Calculated properties

Fe3Ir8 (space group C2/m), shear strain of +3.38% between the [001] and [010] directions | PBEsol | calculated energy band gap 0.00 eV
C10H18Br2N4S2Sn (space group P-1), 2 GPa | DD-PBE0 | calculated energy band gap 5.46 eV
CuAu-type IrNb, -2% strain applied along the [001] axis | GW (G₀W₀@PBEsol) | calculated energy band gap 0.00 eV; vs experiment: unstrained IrNb (phase not stated): band gap = 0 eV (a metal, no gap)
AsAuSb (space group P213), 4 GPa | WC | calculated energy band gap 0.00 eV
GeSiTe2Y4 (space group Cmmm) | optB88-vdW | calculated energy band gap 0.00 eV
Ga4InN2P2Sb (space group Cm), 7.5 GPa | BLYP | calculated energy band gap 0.00 eV
Hf5MnRh4 (space group P4/mmm) | HSE06 | calculated energy band gap 0.00 eV
Ni2Te (space group Cmcm), lattice fixed to that of Ni2Se | HSE03 | calculated energy band gap 0.00 eV